When MgTcP [P4/nmm] is calculated with DFT-r2SCAN, the net magnetic moment μ is 0.0 μB/atom.